Al2SeS, sheet, +3% biaxial strain in its plane; PET-OMat-S (machine-learned potential); lowest optical phonon frequency at Γ (imaginary shown as negative): 52.58 cm^-1
AgPbAs [P42/mmc]; SevenNet-0 (machine-learned potential); lowest optical phonon frequency at Γ (imaginary shown as negative): -49.95 cm^-1